With HISS, we obtain for interstitial F in amorphous InGaZnO4 (mean over sites) (remark: a learned potential made the glass; not checked against measurements; a lower hop is often missed; one hop doesn't show how mobile it is) a lowest F hopping barrier, q = -1 of 1.16 eV.

Calculations on the reaction Ge-Se + HF → Ge-F + H-Se of one molecule with one Ge-Se bond in amorphous GeSe2 (at one 2.44 Å bond picked for a low transition state, with the attacked Ge bonded to 2 Se, and the leaving Se to 2 Ge at an angle of 94° to the bond) with PBE0-D3(BJ) on r²SCAN+rVV10 geometries (remark: barely checked against measurements; a learned potential made the glass; probably about 0.2 eV too low, to judge by coupled cluster on molecules; the attacked bond doesn't fully break) yield a TS energy (relative to the isolated molecule and bare glass) of 0.57 eV and an activation energy E$_a$ from the lowest-energy pre-reaction state at the bond of 0.94 eV.

With DFT-r2SCAN, we obtain for an O atom (bonded to 1 In and 2 Ga; 3.61 Å from the defect) at an O vacancy with two H 3.9 and 4.1 Å away (charge 0; as two H on metals; the missing O was bonded to 3 Ga; the metals nearest to the vacant site are Ga at 2.1 Å, Ga at 2.1 Å, Ga at 2.8 Å, Ga at 2.9 Å and Ga at 2.9 Å) in amorphous In-Ga-O with In:Ga = 1:5 (remark: not checked against measurements; a learned potential made the glass; includes a lasting rearrangement of the glass; with the core hole its sign may differ) an initial-state O 1s binding energy relative to the average for oxygen in the defect-free film of -0.51 eV and an initial-state contribution to the O 1s binding energy shift, referenced to the same atom with no defect present of -0.23 eV.

With PBEsol (partly with r²SCAN force constants) + T-matrix and Boltzmann transport, we obtain for C on O's site in monoclinic ZrO2 (P21/c) (threefold O site, charge -2, no free-carrier scattering, 1e20 defects/cm³, averaged over directions) (remark: the same calculation in r2SCAN missed its lab check on dopants that give free carriers; the defect's scattering is probably a little low; the host's anharmonic force constants fit less well than usual) a κ$_L$ (300 K, boundary MFP 20 nm) of 4.67 W/m-K, a κ$_L$ (300 K, boundary MFP 100 nm) of 6.66 W/m-K and a κ$_L$ (300 K, boundary MFP 1000 nm) of 8.65 W/m-K.

Calculations on a Cl atom (bonded to Si, and to Ti of the surface; one of 2 alike) of intact adsorbed SiCl2 on clean TiN(100) (coverage 0.86 per nm²) with RPBE ΔSCF on r²SCAN+rVV10 geometries (remark: not checked against measurements) yield a Cl 2p3/2 binding energy shift relative to Cl bonded to Si in gas-phase SiCl$_2$ (work function of the adsorbate-free surface added) of -3.55 eV.

Calculations on Mn at the Σ3 (112)[1-10] symmetric tilt grain boundary in fcc Ir (substituting for Ir, 5.52 solute atoms per nm²) with r²SCAN + Landauer transport (remark: this method missed its lab check on pure metals' clean boundaries; what a magnetic solute adds depends strongly on the functional; may not be converged) yield a spin-up specific resistance of 1.42 fΩ m² and a specific resistance of the spin-down channel of 2.12 fΩ m².

Calculations on polar orthorhombic (Pca21) ZrO2 with V on 6.25% of the cation sites and N on 3.12% of the anion sites (stress-free, one quasi-random Zr30V2O62N2 cell) with r²SCAN+rVV10 (remark: not checked against measurements) yield a Hill average of the bulk modulus, K$_H$ of 189 GPa and a G$_{VRH}$ of 98 GPa.

With RPBE, we obtain for C diffusion along the coincidence interface of Cu(111) with C-terminated 3C-SiC(-1-1-1) (matched at 13:9 surface cells, rotated by 13.9°, SiC strained by -1.4% and -1.4%) (remark: the same calculation in r2SCAN missed its lab check; an idealized interface) a [-101] diffusion activation energy, migration plus any defect formation of 1.39 eV, a [1-21] diffusion activation energy, migration plus any defect formation of 1.39 eV, an activation energy difference relative to bulk diffusion, along the easiest direction of 0.33 eV and a difference between grain-boundary and bulk activation energies plus segregation energy (lowest-barrier direction) of -0.29 eV.

Calculations on Ga on Al's site next to interstitial H in wurtzite AlN (P63mc) (charge 0, spin 1/2, about Cs symmetry, nucleus: Al with 4 N at 1.90 to 1.92 Å and 1 H at 1.97 Å, 1.97 Å from the atom with the most spin, mean of 2 alike) with r²SCAN on HSE06 geometries (remark: this charge is never the stable one) yield an e²qQ/h of ²⁷Al of 2.15 MHz and an atomic spin population (Voronoi partitioning) of 0.003 electrons.

With DFT-r2SCAN, we obtain for a Zn atom (bonded to 4 O; 3.79 Å from the defect) at an O vacancy holding two H (charge +2; as one H on metal and a hydroxyl; the missing O was bonded to 2 In and 2 Zn; nearest metals In at 2.1 Å, Zn at 2.1 Å, Zn at 2.4 Å, In at 2.8 Å and Zn at 3.0 Å) in amorphous In-Zn-O with In:Zn = 1:2 (remark: not checked against measurements; a learned potential made the glass; without the cell's charged background, about 0.2 eV higher per unit of positive charge; with the core hole its sign may differ) an initial-state Zn 1s binding energy relative to the average for zinc in the defect-free film of 0.15 eV and an initial-state contribution to the Zn 1s binding energy shift, referenced to the same atom with no defect present of 0.14 eV.

Calculations on wurtzite AlN with Y on 33.3% of the cation sites ((0001) film at -3% biaxial strain, one quasi-random Al32Y16N48 cell, uniform polarization reversal through the layered hexagonal structure) with DFT-r2SCAN (remark: not checked against measurements) yield a ferroelectric switching barrier of 463.1 meV per formula unit and a reaction energy of polarization switching, E$_{final}$ − E$_{initial}$, without dopant rearrangement of 4.6 meV per formula unit.

With DFT-r2SCAN, we obtain for S_C at the C core of the 30° Shockley partial dislocation in SiC (silicon carbide) (#216) (Burgers vector 1/6⟨112⟩, line along ⟨110⟩, glide plane (111), core structure: glide set, with its core atoms paired along the line, one defect per 12.3 Å of line) (remark: this method missed its lab check in Si) a defect–dislocation binding energy at midgap E$_F$, q = +1 at the core and q = +2 in the bulk, positive for attraction of 1.37 eV and a binding energy to the dislocation in charge state +2 (positive = attractive) of 0.79 eV.

Calculations on the reaction in which H$_2$O$_2$ oxidises the Ge–Ge bond of the germanium model fragment GeH$_2$(GeH$_3$)-GeH$_3$ in an aqueous medium (2 further explicit waters, etchant at 1 mol/L, one-step oxidation) with r²SCAN-D4/SMD//B3LYP-D4 (remark: this method missed its lab check; the change with temperature is unreliable; another saddle is lower in this method; ωB97M-V's barriers for Ge and SiGe are far above those from measured etch rates) yield a base-10 logarithm of the per-bond Eyring rate in s⁻¹ at 80 °C and an etchant concentration of 1 mol L⁻¹ of -9.0.

With HSE06 on r²SCAN geometries, we obtain for a Ga atom (with a share of the trapped electrons; neighbours O at 1.90, 1.93 and 1.95 Å; nearest metal In at 2.60 Å; 1.97 Å from the defect) at an O vacancy holding one H (charge -1; as H on metal; the missing O was bonded to 1 In, 2 Ga and 1 Zn; nearest metals In at 1.6 Å, Ga at 2.0 Å, Ga at 2.1 Å, Zn at 2.7 Å and Ga at 3.5 Å) in amorphous mixed oxide of indium, gallium and zinc in the atomic proportions 2:3:1 (remark: such values missed their lab check; a learned potential made the glass; it may ionize in a larger cell; metals trap two of the electrons, and in HSE06 such forms are almost never as stable as charge +1) a ⁷¹Ga C_Q of -23.4 MHz and an asymmetry parameter of the nuclear quadrupole interaction of 0.66.

With PBEsol on HSE06 geometries, we obtain for a Mg–vacancy defect pair (Mg$_{\mathrm{Ti}}$–V$_{\mathrm{O}}$) in tetragonal strontium titanate (charge +1, spin 1/2, on the O site with 4 Sr and 2 Ti at a mean 2.49 Å, about C1 symmetry, nucleus: O with 2 Ti at 1.90 to 2.05 Å and 2 Sr at 2.62 to 2.68 Å, 2.85 Å from the atom with the most spin) (remark: this charge is never the stable one; some of the distortion may be the host's own) a ¹⁷O A$_{iso}$ of -3.34 MHz, an anisotropic ¹⁷O hyperfine coupling constant b (A∥ = a + 2b) of -7.46 MHz, a ¹⁷O quadrupole coupling constant of -1.14 MHz and an atomic spin population (Voronoi partitioning) of 0.048 electrons.

With LAK on r²SCAN geometries, we obtain for a Ga atom (bonded to 4 O; 1.90 Å from the defect) at an O vacancy (charge +2; the missing O was bonded to 2 Ga and 1 Zn; nearest metals Ga at 1.9 Å, Zn at 2.6 Å, Ga at 2.6 Å, Ga at 3.3 Å and Zn at 3.4 Å) in amorphous mixed oxide of indium, gallium and zinc in the atomic proportions 1:3:2 (remark: such values missed their lab check; a learned potential made the glass) a ⁷¹Ga C_Q of 17.5 MHz.

Calculations on an O vacancy (charge -1; spin moment 1 μB; 0.3 Å into the amorphous Si3N4 from the interface; nearest its centre are Si at 1.3 Å, Si at 1.5 Å and O at 2.1 Å) in a stack of SiO$_2$ with an underlying Si$_3$N$_4$ layer with PBEsol on HSE06 geometries (remark: atoms' shifts narrowly missed their lab check; one small model of the interface; the carrier is trapped on other atoms nearby) yield a defect-induced Si 2p core-level binding-energy shift without final-state effects, for an individual atom 1.3 Å from the defect centre of -0.89 eV, a defect-induced Si 2p core-level binding-energy shift without final-state effects, for an individual atom 1.5 Å from the defect centre of -0.61 eV, a defect-induced O 1s core-level binding-energy shift without final-state effects, for an individual atom 2.1 Å from the defect centre of -0.64 eV, an initial-state contribution to the defect-induced N 1s binding-energy shift ΔE$_B$ of an individual atom 2.5 Å from the defect center (algebraically lower of 2 distinct shifts at that distance) of -0.91 eV, an initial-state N 1s core-level shift (CLS) in binding energy due to the defect for a single atom at 2.5 Å from its centre (higher in value of 2 inequivalent sites there) of -0.40 eV and a defect-induced O 1s core-level binding-energy shift without final-state effects, for an individual atom 2.6 Å from the defect centre of -0.54 eV.

Calculations on CH$_3$OH on the (101) face of Al/Cu-terminated θ-CuAl$_2$ with rev-vdW-DF2 (remark: this method missed its lab check) yield a binding energy to the surface (negative if bound) of -0.74 eV and an E$_f$ [CH$_4$(g)/H$_2$O(g)/H$_2$(g) reference] of 0.44 eV.

Calculations on the reaction Ru(Me-amd)2(CO)2(g) + 17/3 O3(g) → Ru(s) + 6 CO2(g) + 4 HCN(g) + 7 H2O(g) (Me-amd: N,N'-dimethylacetamidinate) with rev-vdW-DF2 (remark: this method missed its lab check, putting depositions too far uphill) yield a reaction energy (electronic) of -37.07 eV, a reaction free energy at 200 °C with each gas at 1 bar of -44.33 eV, a reaction free energy at 300 °C with each gas at 1 bar of -45.79 eV and a reaction free energy at 400 °C with each gas at 1 bar of -47.24 eV.

Calculations on an O atom (bonded to 3 Ga and 1 Zn at 1.90 to 2.29 Å) in amorphous Ga-Zn-O with Ga:Zn = 5:1 (defect-free, quenched sample 7) with HSE06 on r²SCAN geometries (remark: such values missed their lab check; a learned potential made the glass) yield a C_Q(¹⁷O) of -3.74 MHz.

With ωB97M-V//ωB97X-D3(BJ), we obtain for the gas-phase ligand exchange PtF6 + Al(CH3)2Cl → PtClF5 + Al(CH3)2F (remark: not checked against measurements; strong spin-orbit coupling is left out) a heat of reaction ΔH at 298 K of -102.1 kJ mol⁻¹, a Gibbs free energy of reaction at 100 °C and 1 bar of -109.5 kJ mol⁻¹, a Gibbs free energy of reaction at 200 °C and 1 bar of -111.5 kJ mol⁻¹, a Gibbs free energy of reaction at 300 °C and 1 bar of -113.5 kJ mol⁻¹ and a Gibbs free energy of reaction at 400 °C and 1 bar of -115.5 kJ mol⁻¹.

Calculations on an N atom (bonded to 3 Al at 1.81 to 1.82 Å; 0.0 Å from the defect's centre; 1.3 Å into the Al0.25Ga0.75N from the interface at the N face (000-1) of Al0.25Ga0.75N) at an N dangling bond (backed by three Al) (charge -1; 1.3 Å into the Al0.25Ga0.75N from the interface at the N face (000-1) of Al0.25Ga0.75N) in a stack of Al2O3 on Al0.25Ga0.75N(0001) with HSE06 ΔSCF (remark: atoms' shifts narrowly missed their lab check; one small model of the interface; the glass has partly ordered) yield a N 1s core-level shift (CLS) from the mean binding energy inside the Al$_{0.25}$Ga$_{0.75}$N in the absence of the defect of -2.15 eV.

Calculations on Ti_Ni substitution at the Σ3 (111)[1-10] STGB in CsCl-type NiAl (3.52 solute atoms per nm²) with r²SCAN + Landauer transport (remark: this method missed its lab check on pure metals' clean boundaries; the solute changed the boundary's structure; may not be converged) yield an additional specific resistance due to the solute of 0.98 fΩ m², an AR of 1.68 fΩ m², a mean probability of electron backscattering at the interface of 64.5 % and a G/A (Landauer) of 0.3837 ×10¹⁵ S/m².

With RPBE//rev-vdW-DF2, we obtain for the reaction 1/2 [Al(CH3)2Cl]2(g) + 1/4 [CuCl]4(g) → Cu(s) + Al(CH3)Cl2(g) + CH3(g) (remark: this method missed its lab check, putting depositions too far uphill) a reaction energy (electronic) of 1.24 eV, a reaction free energy at 200 °C with each gas at 1 bar of 0.24 eV, a reaction free energy at 300 °C with each gas at 1 bar of 0.06 eV and a reaction free energy at 400 °C with each gas at 1 bar of -0.12 eV.

With CCSD(T)//ωB97X-D3(BJ), we obtain for the gas-phase dissociative electron attachment e⁻ + CoCp(OH2) → Co(OH2)⁻ (as loosely held pieces) + Cp (remark: not checked against measurements; some of this molecule's thresholds have a large triples correction) a thermochemical reaction threshold ΔE(0 K) of 2.92 eV.

Calculations on PtAl2 (Fm-3m) (fluorite-type structure, in shear on (001) along [110], other stresses relaxed) with DFT-r2SCAN (remark: this method missed its lab check; in r2SCAN an instability sets in before the peak) yield an ideal shear strength (ISS) taken as the first peak in true stress of 17.1 GPa and a theoretical strength as a fraction of the shear modulus (τ$_{th}$/μ) of 0.340.

With DFT-HSE06, we obtain for Re on Sc's site in cubic Sc2O3 (Ia-3) (on the 8a site with 6 O neighbours at a mean 2.12 Å) a maximum stable charge state, q$_{max}$ of 4 e.

With DFT-r2SCAN, we obtain for GaAlAs$_2$ in the P-4m2 structure with 3.12% substitution of Ga by Be (3.4×10²⁰ cm⁻³) (ordered alloy, periodic array of neutral dopants, at the undoped r2SCAN lattice, no spin-orbit coupling) (remark: not checked against measurements) an E$_V$ − E$_F$ (undoped host with the same number of holes in jellium) of 0.121 eV.

Calculations on the insertion reaction RhCl3 + SiF2 → Rh(SiClF2)Cl2 in the gas phase with PW6B95-D3(BJ)//ωB97X-D3(BJ) (remark: the same calculation in ωB97M-V missed its lab check on transition metals' reaction enthalpies; a ground state's spin is unsure) yield a heat of reaction ΔH at 298 K of -309.4 kJ mol⁻¹.

Calculations on substitutional Ag on the In site (Ag$_{\mathrm{In}}$) in ordered In$_{0.25}$Al$_{0.75}$P (#215) (an ordered alloy) with DD-RSH-CAM yield an emission linewidth at 300 K for electron capture by the -1 charge state of 0.26 eV.

With DFT-HSE06, we obtain for an Y monovacancy (V$_{\mathrm{Y}}$) in bixbyite yttrium oxide (on the Y site with 6 O neighbours at a mean 2.28 Å, net spin 3 μB at charge +2 and 2 μB at charge +1) (remark: the spin is unsure; the carrier changes its orbital on the way; the host also self-traps holes; such barriers missed their lab check, and real ones can be far lower) a hole capture barrier from Marcus theory (initial charge state +1) of 0.05 eV.

Calculations on N on O's site next to Y on Hf's site in HfO2 (Pca21) (in its lowest form at each charge) with DFT-r2SCAN (remark: not checked against measurements) yield a (+/0) charge transition level above the VBM of 1.19 eV, a pressure coefficient of ε(+1/0) − E$_V$ of -7 meV/GPa and a rate of change with pressure of E$_C$ − E$_T$ for the (+1/0) level of 18 meV/GPa.